HSE06+D3 gives 1T-SnSe2 in P-3m1, #164 (under +3% shear between [11-20] and [1-100]) a minimum optical phonon frequency ω_min at the Γ point (imaginary modes negative) of 116.5 cm^-1.